Simulation summary

[RPBE//rev-vdW-DF2] the reaction SiCl2I2* → SiClI2* + Cl* on Mo/Si-terminated tetragonal MoSi2(110) (remark: not checked against measurements): ΔE_r (each adsorbed species calculated separately) = -0.77 eV
[r2SCAN+rVV10//rev-vdW-DF2] SiHOC(CH3)(CHC(CH3)(O))(ads) → acac(ads) + SiH(ads) on NiSi(111) (Ni/Si-terminated), acac: acetylacetonate (remark: not checked against measurements): ΔE_r (each adsorbed species calculated separately) = -0.90 eV